Computed values

| Compound | Symmetry | Theory | Result |
|---|---|---|---|
| CrYSr3O6 | R-3c | r2SCAN+U shifted to the HSE06 gap | refractive index at 589 nm (E ⊥ c) 1.94; RI at 589 nm (along c) 2.03 |
| PuHgLi2Cl8 | P2/m | r2SCAN+rVV10 shifted to the HSE06 gap | refractive index along the b axis at 589 nm 1.94; index of refraction at 589 nm for light polarized 41° from the c-axis 1.94; n(589 nm) at 45° from the a axis 2.15 |
| TmTb3Li4Se8 | R-3m | r2SCAN shifted to the HSE06 gap | refractive index at 589 nm (E ⊥ c) 2.70; RI at 589 nm (along c) 2.55 |
| Fr3AgF4 | Immm | r2SCAN shifted to the HSE06 gap | index of refraction along a at a wavelength of 589 nm 1.65; refractive index along the b axis at 589 nm 1.63; RI at 589 nm (along c) 1.64 |
| FrU(PO4)2 | P-3m1 | r2SCAN+U shifted to the HSE06 gap | refractive index at 589 nm (E ⊥ c) 1.69; RI at 589 nm (along c) 1.71 |
| SnO4Se | Ima2 | r2SCAN shifted to the HSE06 gap | index of refraction along a at a wavelength of 589 nm 1.92; refractive index along the b axis at 589 nm 1.93; RI at 589 nm (along c) 1.85 |
| C20H20CuN10O8 | P-1 | r2SCAN+rVV10 shifted to the HSE06 gap | index of refraction at 589 nm along a principal axis tilted 30° from b 1.50; index of refraction at 589 nm for light polarized 40° from the c-axis 1.82; n(589 nm) at 25° from the a axis 1.91 |
| Cd2Rb2O3 | P21/c | r2SCAN shifted to the HSE06 gap | index of refraction at 589 nm for light polarized 54° from the c-axis 2.21; n(589 nm) at 28° from the a axis 2.27; refractive index along the b axis at 589 nm 2.33 |